Simulation summary

orthorhombic YLaS3 in Pnma by r²SCAN+rVV10 shifted to the HSE06 gap => refractive index at 589 nm for light polarized along a 2.61, RI at 589 nm (along b) 2.52, refractive index along the c axis at 589 nm 2.55